DFT results

Sr2PbTiO6 (I4/m, No. 87) / PBE / lowest zone-center optical phonon frequency (negative if imaginary): -86.92 1/cm
Al2O3 (R3m), -1.2% uniaxial strain along [0001] / PET-MAD-S 1.6+D3(BJ) (machine-learned potential) / lowest zone-center optical phonon frequency (negative if imaginary): 237.5 1/cm
Li2Ga2Se3Te (P3m1) / PBE+D3(BJ) / lowest zone-center optical phonon frequency (negative if imaginary): -34.95 1/cm
ordered Si0.5Sn0.5 (P63mc, No. 186) / GFN1-xTB (tight binding) / lowest zone-center optical phonon frequency (negative if imaginary): 25.24 1/cm
zinc-blende MnN, +1% biaxial strain in the (110) plane / PBEsol / lowest zone-center optical phonon frequency (negative if imaginary): 502.0 1/cm
marcasite-type RuSb2 / r²SCAN / lowest zone-center optical phonon frequency (negative if imaginary): 93.51 1/cm
Sc3AlC (Pm-3m, No. 221), on the lattice of Ti3AlC / SevenNet-l3i5 (machine-learned potential) / lowest zone-center optical phonon frequency (negative if imaginary): 206.0 1/cm
TiNbCl6 (Fm-3m) / SevenNet-0 (machine-learned potential) / lowest zone-center optical phonon frequency (negative if imaginary): -68.29 1/cm
BaBe3O4 (P-62c) / PBE / lowest zone-center optical phonon frequency (negative if imaginary): 88.15 1/cm / ⟨ε∞⟩: 3.349 / long-wavelength index of refraction (isotropic average): 1.830 / birefringence Δn (ne − no): 0.022
B3NP2 (Imm2, No. 44) / PET-OMAD-S (machine-learned potential) / lowest zone-center optical phonon frequency (negative if imaginary): 283.3 1/cm
HP3-SiS2 / PBE / lowest zone-center optical phonon frequency (negative if imaginary): 111.5 1/cm / ⟨ε∞⟩: 5.072 / long-wavelength index of refraction (isotropic average): 2.252 / birefringence Δn (ne − no): 0.035
Re3SnC (Pm-3m, No. 221) / optB86b-vdW / lowest zone-center optical phonon frequency (negative if imaginary): -124.6 1/cm
wurtzite AlAs (P63mc) / PBEsol / lowest zone-center optical phonon frequency (negative if imaginary): 66.76 1/cm
WS2, sheet / PET-OMAD-S (machine-learned potential) / lowest zone-center optical phonon frequency (negative if imaginary): 276.0 1/cm
ThB6 (Pm-3m, No. 221), +0.8% biaxial strain in the (001) plane / MACE-MPA-0 (machine-learned potential) / lowest zone-center optical phonon frequency (negative if imaginary): 108.3 1/cm
V2Ni (Fm-3m, No. 225), at 3 GPa / PET-OMat-S (machine-learned potential) / lowest zone-center optical phonon frequency (negative if imaginary): 226.9 1/cm
In2Al5P2Sb5 (Cm, No. 8) / PET-OMat-S (machine-learned potential) / lowest zone-center optical phonon frequency (negative if imaginary): 35.99 1/cm
TaWMoN3 (R3, No. 146), +1.5% biaxial strain in the (0001) plane, other dimensions held / PET-MAD-S 1.6 (machine-learned potential) / lowest zone-center optical phonon frequency (negative if imaginary): 147.3 1/cm
ordered HgS0.6Se0.4 (I-4m2, No. 119) / r²SCAN / lowest zone-center optical phonon frequency (negative if imaginary): 11.64 1/cm
YSc4In2N7 (R3m) / PET-OMAD-S (machine-learned potential) / lowest zone-center optical phonon frequency (negative if imaginary): 67.88 1/cm
fluorite-type CoSi2 (Fm-3m, No. 225), +1% uniaxial strain along [111] / SevenNet-0 (machine-learned potential) / lowest zone-center optical phonon frequency (negative if imaginary): 215.0 1/cm
SnGeO4 (F-43m) / rigid-ion Morse (force field) / lowest zone-center optical phonon frequency (negative if imaginary): 86.59 1/cm
ordered Cd0.75Mg0.25Se (P-43m, No. 215) / PBEsol / lowest zone-center optical phonon frequency (negative if imaginary): 40.78 1/cm
AlSb, +0.8% uniaxial strain along [110] / PET-MAD-S 1.6 (machine-learned potential) / lowest zone-center optical phonon frequency (negative if imaginary): 302.5 1/cm
rutile (TiO2), +3% biaxial strain in the (100) plane / GFN1-xTB (tight binding) / lowest zone-center optical phonon frequency (negative if imaginary): -215.5 1/cm
Hf4BNS2 (P-3m1) / PET-OMat-S (machine-learned potential) / lowest zone-center optical phonon frequency (negative if imaginary): 70.49 1/cm
Fe7Ni (P-6m2, No. 187) / MEAM (force field) / lowest zone-center optical phonon frequency (negative if imaginary): 45.96 1/cm
In3NP2 (P3m1, No. 156) / PET-OMat-S (machine-learned potential) / lowest zone-center optical phonon frequency (negative if imaginary): 45.49 1/cm
BiPb2TaO6 (Pmm2) / PBEsol / lowest zone-center optical phonon frequency (negative if imaginary): -134.9 1/cm
AlY6Li (P-6m2) / PET-MAD-S 1.6 (machine-learned potential) / lowest zone-center optical phonon frequency (negative if imaginary): -48.03 1/cm
Li3La (Pm-3m, No. 221) / PBE / lowest zone-center optical phonon frequency (negative if imaginary): -78.38 1/cm
HfNbN2 (P-6m2, No. 187) / MACE-MPA-0 (machine-learned potential) / lowest zone-center optical phonon frequency (negative if imaginary): 101.9 1/cm